According to HSE, anti-PbCl2-type cesium selenide has a calculated widest gap near the Fermi level of 2.795 eV and a calculated gap between filled and empty levels of 2.795 eV.
According to GGA-PBEsol, a film with its surfaces parallel to the (001) planes of CuAuSn (about 13 Å thick) has a density of states within about 0.2 eV of the Fermi level of 0.401 states/eV per atom.
At the LAK level, Sr2HfRuO6 (No. 87) shows a density of states within about 0.4 eV of the Fermi level of 0.246 states/eV per atom, a spin polarisation near the Fermi level of -99.86 % and a largest spin moment on one atom of 1.504 μB.
At the GGA-PBEsol level, a film with its surfaces parallel to the (001) planes of silver (Ag) (about 8 Å thick, with Co for the outermost Ag) shows a net moment of 0.95 μB per atom.